DFT results

orthorhombic SrSi2O5 in #64; GW (G₀W₀@r2SCAN); calculated VBM–CBM gap 7.66 eV
orthorhombic SrZn2Al5 in #71; r2SCAN meta-GGA; bare Drude plasma energy 4.40 eV; minimum Drude plasma frequency over polarization directions 3.08 eV; lowest plasmon excitation energy 13.34 eV; absorptance averaged over the solar spectrum in the opaque limit 31 %; luminous transmittance of a 10 nm thick film 9 %; width of the energy range where the principal components of Re ε differ in sign 0.03 eV
orthorhombic Ra2CdAs2 in #36; r2SCAN+rVV10 shifted to the HSE06 gap; na(589 nm) 3.88; n (E ∥ b, λ = 589 nm) 3.54; index of refraction along c at a wavelength of 589 nm 3.66
monoclinic RhPd4Au in #12; r2SCAN meta-GGA; formation enthalpy 0.03 eV/atom
rhombohedral Y2RhTe in #160; r2SCAN+rVV10; color coordinate L* 68; CIE 1976 a* coordinate 1; yellowness (b*) -5; chroma in the CIE L*a*b* colour space 5
Sr4Ga2O7 in P21/c; r2SCAN meta-GGA; average Bader charge of Sr 1.60 e; average Bader charge of Ga 1.82 e; average Bader charge of O -1.44 e
rhombohedral ScP2S6 in #146; r2SCAN+rVV10; formation enthalpy -0.70 eV/atom
BaSrPd3P3 in Immm; r2SCAN meta-GGA; mean atoms-in-molecules (AIM) basin volume for Ba 23.6 Å³; mean atoms-in-molecules (AIM) basin volume for Sr 17.5 Å³; mean atoms-in-molecules (AIM) basin volume for Pd 19.7 Å³; mean atoms-in-molecules (AIM) basin volume for P 19.8 Å³